| crystal | symmetry | case | theory | remark | result |
|---|---|---|---|---|---|
| BN | F-43m, No. 216 | substitutional Ti on the B site, charge -1, spin 1, about Td symmetry, nucleus: Ti with 4 N at 1.89 Å, part of the defect and with the most spin | DFT-HSE06 | transition-metal guests' couplings missed their lab check; the orbital term is left out, and may be large | dipolar hyperfine constant T for ⁴⁷Ti (A∥ = a_iso + 2T) 0.00 MHz |
| HN(CH3)2 adsorbed on Ni/Si-terminated NiSi(010) (axes b < a < c) | - | - | RPBE//rev-vdW-DF2 | the same calculation in rev-vdW-DF2 missed its lab check | energy of adsorption (negative = exothermic) -0.55 eV; E_form (ref. CH4(g), NH3(g), H2(g)) 1.64 eV |
| anatase TiO2(001) following replacement of oxygen by fluorine on the bare surface, 7.0 O/nm² removed and 2 F added per O | - | 1.28 nm² cell | RPBE//r2SCAN+rVV10 | the starting surface has a lower form | change in vacuum level on surface modification, aligned to the potential in the slab interior 2.02 eV |
| Co substituting for Ti at the (101) twin boundary in C54 TiSi2 | - | one solute atom per 0.80 nm², with a the shortest axis and c the longest | DFT-r2SCAN | not checked against measurements | energy of the solute at its most stable segregation site minus that on a substitutional site in bulk TiSi2 -0.14 eV |
| slab of Si(110) whose top-layer atoms are each capped with one H | - | etch step F2(g) → F (on the site's neighbour Si) + F (on the site's own Si), with the surface's Si-Si parted (the first reaction of F2 near the Si-Si back bond of (*Si)(*SiH)SiF2; once the site has reacted with 1 HF), 1.25 nm² cell | r2SCAN+rVV10 | the saddle may be that of another motion | change in zero-point energy from the adsorbed reactant to the transition state 0.01 eV; zero-point vibrational energy (ZPVE) contribution to the transition state energy relative to isolated reactants 0.01 eV |
| HfB2 | P6/mmm, No. 191 | interstitial H, most stable site, H next to 1 B, H taken from H2 gas | PBEsol on rescaled r2SCAN geometries | not checked against measurements | solution energy E_sol excluding zero-point energy 1.48 eV; impurity solution energy after r2SCAN zero-point correction 1.62 eV |
| cubic Y2O3 | - | N–Si defect pair (N_O–Si_Y), charge +2, C1 symmetry, local vibrational mode: the 2nd highest of 5 | DFT-r2SCAN | its lab check passed, but had no case like this | wave number within the harmonic approximation 815 cm⁻¹; harmonic frequency with the defect's ²⁸Si replaced by ³⁰Si 804 cm⁻¹; localised-mode wavenumber in the harmonic approximation for ¹⁵N rather than ¹⁴N on the defect's N site 813 cm⁻¹; harmonic wavenumber after ¹⁶O → ¹⁸O isotopic substitution of one oxygen atom 1.67 Å from the defect's silicon 800 cm⁻¹ |
| Zr in place of one N atom in the top plane of the TiN(100) surface | - | Zr relaxes off the site | BEEF-vdW on rescaled rev-vdW-DF2 geometries | the same calculation in rev-vdW-DF2 missed its lab check on pure metals; metastable, as the impurity lies lower away from the site | substitution energy of Zr for N, Zr from solid Zr, N returned to gaseous NH3 minus 3/2 H2 4.68 eV; energy change on moving the impurity to this site from an equivalent site 4.3 Å below the surface -5.94 eV |
| Ru2Al3 | I4/mmm, No. 139 | Os diffusion via vacancies, on Ru's site, paired with a vacancy of Ru, rich limits set by the pure elements or spontaneous vacancies, ignoring other compounds | PBEsol on r2SCAN geometries | the same calculation in r2SCAN missed its lab check; an upper bound; diffusion in real samples may be far faster | activation energy of diffusion with equilibrium vacancies, Ru-rich 5.48 eV; activation energy of diffusion with equilibrium vacancies, Al-rich 3.80 eV |
| W substituting for Al at the Σ5 (210)[001] symmetric tilt grain boundary in CsCl-type NiAl | - | 5.45 solute atoms per nm² | LAK + Landauer transport | the same calculation in r2SCAN missed its lab check on pure metals' clean boundaries; may not be converged | change in specific resistance relative to the clean grain boundary 0.771 fΩ m²; resistance-area product 1.62 fΩ m²; average reflection probability R 62.2 %; Landauer conductance per unit cross-sectional area 0.3834 ×10¹⁵ S/m² |
| wurtzite AlN | - | Hf–vacancy defect pair (Hf_Al–v_Al), charge 0, spin 1, about Cs symmetry, nucleus: Al with 4 N at 1.87 to 1.89 Å, 1.87 Å from the atom with the most spin, mean of 2 alike, the lower in isotropic coupling's size of 2 such | DFT-HSE06 | the isotropic part lacks core polarization | smallest-magnitude principal value of the ²⁷Al hyperfine tensor -13.4 MHz; aluminum-27 A-tensor principal value ranked second by magnitude -15.1 MHz; aluminum-27 A-tensor principal value with the largest magnitude -15.3 MHz |
| α-AlF3(01-12) at the hexacoordinated surface site | - | reaction Al* + 3 F* + en(g) → Al vacancy + AlF3(en)(g) (en = ethylenediamine) at a top Al atom (originally bonded to 6 F), 1.92 nm² cell | ωB97M-V//r2SCAN+rVV10 | not checked against measurements | ΔE_overall per atom removed 3.42 eV |
| Si at the Ir(111)/bcc Ta(110) coincidence interface | - | one solute atom per 0.77 nm², matched at 6:5 surface cells, rotated by 19.5°, Ta strained by 0.8% and -1.3% | RPBE | the same calculation in r2SCAN missed its lab check; an idealized interface, with no sites tried inside the Ta; the conductor would break within itself first | effect of solute on work of separation, per solute atom, Rice-Wang (positive = cohesion-enhancing, negative = embrittling), Ta-side fracture surface carrying the solute -0.07 eV |
| P3̅m1 HfS2 with Ta at 3.1×10²⁰ cm⁻³ on 2.08% of Hf sites | - | bulk layered crystal, periodic array of neutral dopants, at the undoped r2SCAN+rVV10 lattice, no spin-orbit coupling | TASK on r2SCAN+rVV10 geometries | not checked against measurements | change in energy on doping of the lowest component of the split majority-spin conduction band edge -0.113 eV; fraction of the majority-spin conduction-band-edge spectral weight in the lowest of its split levels 37 %; doping-induced conduction band edge shift ΔE_c for the second split level from the bottom (majority spin) 0.049 eV; share of spectral weight in the second-lowest sublevel of the split CBM, majority spin 50 % |
| clean aluminum (111) surface | - | ordered monolayer of the alkyne C10H18 (R-C≡CH → RCC* + ½ H2, R = octyl), 4.15 molecules per nm², 2 per cell | r2SCAN+rVV10 on rev-vdW-DF2 geometries | this kind of calculation missed its lab check; such changes were mostly too negative; a thicker slab binds a little more weakly | change in work function after coating (Δφ) -1.33 eV |
| reaction Rh(C2H4)2(acac)* + H* → Rh(C2H4)2* + Hacac* on Rh(100) | - | Hacac: acetylacetone (enol), acac: acetylacetonate | rev-vdW-DF2 | the saddle is only one stage's, and another may be higher; DFT didn't follow the whole path | stretched Rh-O bond length in the TS geometry (bond breaking) 3.21 angstrom; forming O-H bond distance at the TS 0.99 angstrom; abs(ν_imag) at the TS, rigid slab 64 cm⁻¹; Q_ads^TS (Bader, net) -0.32 e; zero-point energy contribution to the forward activation barrier 0.06 eV |
| Al(OH)2(H2O)–PH2 + H3O⁺(aq) (Al–P acid hydrolysis, AlP cluster model) | - | 3 further explicit waters, etchant at 1 mol/L, hydrolysis | ωB97M-V/SMD//B3LYP-D4 | this method missed its lab check; includes the metal's uptake of water; the metal may hold too few waters | reactant complex (RC) electronic energy relative to infinitely separated reactants -77.4 kJ mol⁻¹; electronic energy of the first transition state relative to the separated reactants (2 H transfers) -28.4 kJ/mol; electronic energy of the intermediate relative to the separated reactants (with the bond whole and no new group other than water on the metal) -131.2 kJ/mol; E_el(TS2, Al–P cleavage) − E_el(separated reactants) -131.6 kJ mol⁻¹; electronic energy change from the isolated reactants to the product complex -141.5 kJ mol⁻¹ |
| RuF5 adsorbed on Ru/Si-terminated CsCl-type RuSi(110) precovered with 10.3 F per nm² | - | 0.97 nm² cell | r2SCAN+rVV10//rev-vdW-DF2 | the same calculation in rev-vdW-DF2 missed its lab check on clean surfaces; the surface itself rearranges; the layer rearranges into a lower form than its reference; an adsorbed state may be short-lived; the layer has a lower arrangement that the search missed; the search may have missed a lower arrangement of the layer; may include a further rebuilding of the surface; the layer is metastable | energy of adsorption (negative = exothermic) -5.00 eV |
| In2O3 (monolayer, structure type α-In2Se3) | - | uniform polarization reversal at fixed lattice | DFT (LDA) | not checked against measurements | polarization switching barrier 0.41 meV per 5-atom cell |
| HfO2 | Pca21 | C on O's site next to interstitial H, charge 0, spin 1/2, on the O site with 3 Hf at a mean 2.10 Å, about C1 symmetry, nucleus: O with 3 Hf at 2.03 to 2.18 Å, 2.78 Å from the atom with the most spin | r2SCAN on HSE06 geometries | this charge is never the stable one; the electron may be partly the host's own | quadrupolar coupling constant χ of oxygen-17 1.39 MHz; Voronoi spin population of the atom 0.041 electrons |
| ordered In0.125Al0.875N | Cm, No. 8 | interstitial Pt, an ordered alloy | DFT-r2SCAN | - | minimum Pt–N interatomic distance in charge state +4 2.13 angstrom; minimum Pt–N interatomic distance in charge state +2 1.83 angstrom; minimum Pt–N interatomic distance in charge state +1 1.89 angstrom; minimum Pt–N interatomic distance in charge state 0 2.03 angstrom |
| one N atom on a free-standing trigonal-prismatic (1H) MoS2 monolayer with one upper-plane S atom exchanged for O | - | - | rev-vdW-DF2 on r2SCAN+rVV10 geometries | barely checked against measurements; bonds of the sheet break open | deepest-site energy referenced to half the gas-phase N2 energy, negative if favorable 3.39 eV; deepest-site energy referenced to an adatom on the defect-free sheet -0.29 eV |
| α-cristobalite SiO2(101) with 2.4 OSiMe3 and 2.4 OH per nm² | - | C atom (in a molecule with no bond to the surface; bonded to 3 H and N; one of 6 alike) of intact adsorbed SiH(NMe2)3, coverage 0.61 per nm² | r2SCAN+rVV10 | one of several forms of this termination | shortest C–H bond length 1.09 angstrom; longest C–H bond length 1.10 angstrom; length of the C–N bond 1.47 angstrom; vertical distance above the highest heavy atom of the adsorbate-free surface -1.3 angstrom |
| unsupported 8-cation-layer (011) slab cleaved from ferroelectric o-ZrO2 (Pca21) | - | polar axis c, with 1 × (3 O replaced by 2 N) on each face per 38 Å² cell | HSE06 on r2SCAN+rVV10 geometries | this method missed its lab check; the k-mesh can miss a band edge | ionization energy from the bulk VBM at the positive polar surface 7.04 eV |
| zinc-blende ZnS | F-43m | Al on Zn's site next to interstitial H, in its lowest form at each charge | DD-r2SCAN | the pair may not be bound; not checked against measurements | minimum principal component of the elastic dipole tensor, charge state +2, Fermi level at the valence band maximum (positive for expansion) 7.9 eV; intermediate principal value of the elastic dipole tensor (positive = expansive) for charge state +2, Fermi level at the VBM 8.4 eV; maximum principal elastic dipole, charge +2, E_F − E_VBM = 0 (positive for expansion) 11.3 eV |
| a-InGaO (In:Ga = 2:1) | - | Ga atom (bonded to 4 O; 3.15 Å from the defect) at an O vacancy holding one H (charge -1; as H on metal; the missing O was bonded to 1 In and 2 Ga; nearest metals In at 1.5 Å, Ga at 2.1 Å, Ga at 2.1 Å, In at 3.2 Å and Ga at 3.4 Å) | DFT-r2SCAN | not checked against measurements; a learned potential made the glass; the structure isn't a minimum in HSE06; it may ionize in a larger cell; metals trap two of the electrons, and in HSE06 such forms are almost never as stable as charge +1; without the cell's charged background, about 0.2 eV higher per unit of positive charge; with the core hole its sign may differ | initial-state Ga 1s binding energy relative to the average for gallium in the defect-free film 0.01 eV; defect-induced initial-state shift in the Ga 1s binding energy of the same atom -0.25 eV |
| AlH(N(CH3)3) adsorbed on Al/Cu-terminated θ-CuAl2(101) | - | - | optB88-vdW//rev-vdW-DF2 | the same calculation in rev-vdW-DF2 missed its lab check | reaction energy to form it from solid aluminum and gaseous CH4, NH3 and H2 1.34 eV |
| the reaction NH3* → NH2* + H* on Ru(10-15) precovered with 1.8 acac per nm² | - | 1.69 nm² cell, acac: acetylacetonate | rev-vdW-DF2 | this method missed its lab check on clean surfaces' barriers; the clean surface's cell may differ in width | transition-state destabilization relative to the clean surface, both energies referenced to the gas (positive = less stable) -0.02 eV |
| W(110) slab with an adatom | - | reaction W* + 5 CO(g) → W(CO)5(g) at the added W atom (originally bonded to 4 W), 1.77 nm² cell | RPBE//r2SCAN+rVV10 | not checked against measurements | ΔE_overall per atom removed -3.57 eV |
| Ir | Fm-3m | Mn-Mn pair (Mn on Ir's site), 108-site supercell, 2.73 Å apart, on lattice sites 2.72 Å apart, sharing 4 host neighbours, antiparallel moments | PBEsol on rescaled r2SCAN geometries | the same calculation in r2SCAN missed its lab check on indium's pairs in Cu and Ag | pair binding energy (positive when binding is favorable) -0.066 eV |
| gaseous Si(NH2)3 | - | name: triamidosilicon | binary-encounter-Bethe (BEB) theory on G0W0 levels//ωB97X-D3(BJ) | this method missed its lab check | σ_max (total electron-impact ionization) 12.2 Å² |
| amorphous form of Ga2O3 | - | O atom (bonded to 3 Ga; 2.82 Å from the defect) at interstitial H (charge -1; as a hydroxyl; nearest metals Ga at 2.5 Å, Ga at 2.5 Å, Ga at 2.7 Å, Ga at 3.2 Å and Ga at 3.2 Å) | LAK on r2SCAN geometries | such values missed their lab check; a learned potential made the glass; metals trap two of the electrons | NQCC C_Q for ¹⁷O 5.23 MHz |